Computed values

formula, space group, theory, elastic constant C33 [GPa], elastic constant C44 [GPa], Voigt-Reuss-Hill Poisson ratio ν_VRH, empirical-model Hv [GPa], aggregate compressional wave velocity V_P [km s⁻¹], transverse sound velocity v_t of the polycrystalline aggregate [km s⁻¹]
Ga₂InN₃, No. 156, GGA-PBEsol, 345.9, 65.92, 0.290, 12.03, 6.463, 3.514